When the neutral Se vacancy in Zn$_3$HgS$_3$Se in R3m, No. 160 (32-atom cell) is calculated with HSE06 hybrid DFT, the avg. 1NN radial relaxation around the defect (+ outward, − inward) is -0.220 Å and the maximum host-atom displacement is 1.767 Å. When the neutral O vacancy in SnSc$_3$O in Pm-3m, No. 221 (35-atom cell) is calculated with r2SCAN meta-GGA, the avg. 1NN radial relaxation around the defect (+ outward, − inward) is -0.002 Å and the maximum host-atom displacement is 0.032 Å. When a neutral Fe vacancy in TiFe2Ga in Fm-3m (32-atom cell) is calculated with r2SCAN meta-GGA (remark: doubtful), the avg. 1NN radial relaxation around the defect (+ outward, − inward) is -0.084 Å and the maximum host-atom displacement is 0.131 Å. We ran r2SCAN meta-GGA on the neutral O vacancy (site 2 of 2) in Co$_4$SrO$_8$ in R-3m, No. 166 (26-atom cell) and found that its avg. 1NN radial relaxation around the defect (+ outward, − inward) is 0.016 Å and its maximum host-atom displacement is 0.216 Å. We ran r2SCAN meta-GGA on the neutral Si vacancy in TcSi in P2$_1$3, No. 198 (32-atom cell) and found that its avg. 1NN radial relaxation around the defect (+ outward, − inward) is -0.035 Å and its maximum host-atom displacement is 0.100 Å. We ran r2SCAN meta-GGA on the neutral Sb vacancy in Ir$_2$Y$_5$Sb in Fmmm, No. 69 (32-atom cell) and found that its avg. 1NN radial relaxation around the defect (+ outward, − inward) is 0.030 Å and its maximum host-atom displacement is 0.073 Å. We ran r2SCAN meta-GGA on a neutral Co vacancy in TiCoAl in I4mm (27-atom cell) (remark: doubtful: the result may have an error that comes from the set-up or the analysis) and found that its avg. 1NN radial relaxation around the defect (+ outward, − inward) is -0.019 Å. We ran r2SCAN meta-GGA on a neutral Li-on-Sc antisite defect in Ti$_2$ScLiO$_6$ in R3, No. 146 (40-atom cell) and found that its avg. 1NN radial relaxation around the defect (+ outward, − inward) is 0.035 Å and its maximum host-atom displacement is 0.103 Å.